Computed values

When gaseous GaHFCl (name: chlorofluorohydridogallium) is calculated with G0W0@ωB97X-D3(BJ)//ωB97X-D3(BJ) (remark: not checked against measurements), the binding energy of the occupied level numbered 2 from the HOMO, degenerate sets counted once is 12.4 eV, the binding energy of the occupied level numbered 3 from the HOMO, degenerate sets counted once is 12.9 eV, the binding energy of the occupied level numbered 4 from the HOMO, degenerate sets counted once is 14.5 eV, the binding energy of the occupied level numbered 5 from the HOMO, degenerate sets counted once is 14.6 eV, the binding energy of the occupied level numbered 6 from the HOMO, degenerate sets counted once is 14.8 eV and the binding energy of the occupied level numbered 7 from the HOMO, degenerate sets counted once is 17.0 eV. We ran G0W0@ωB97X-D3(BJ)//ωB97X-D3(BJ) on gaseous AlMe3(NH3) (name: amminetrimethylaluminium) (remark: not checked against measurements) and found that its binding energy of the occupied level numbered 2 from the HOMO, degenerate sets counted once is 11.3 eV, its binding energy of the occupied level numbered 3 from the HOMO, degenerate sets counted once is 12.9 eV, its binding energy of the occupied level numbered 4 from the HOMO, degenerate sets counted once is 13.2 eV, its binding energy of the occupied level numbered 5 from the HOMO, degenerate sets counted once is 14.9 eV, its binding energy of the occupied level numbered 6 from the HOMO, degenerate sets counted once is 18.6 eV and its binding energy of the occupied level numbered 7 from the HOMO, degenerate sets counted once is 21.1 eV. We ran G0W0@ωB97X-D3(BJ)//ωB97X-D3(BJ) on gaseous Te(iPr)Cl (name: chloro(isopropyl)tellurium) (remark: not checked against measurements) and found that its binding energy of the occupied level numbered 2 from the HOMO, degenerate sets counted once is 10.2 eV, its binding energy of the occupied level numbered 3 from the HOMO, degenerate sets counted once is 11.9 eV, its binding energy of the occupied level numbered 4 from the HOMO, degenerate sets counted once is 12.5 eV, its binding energy of the occupied level numbered 5 from the HOMO, degenerate sets counted once is 12.9 eV, its binding energy of the occupied level numbered 6 from the HOMO, degenerate sets counted once is 14.3 eV and its binding energy of the occupied level numbered 7 from the HOMO, degenerate sets counted once is 14.8 eV.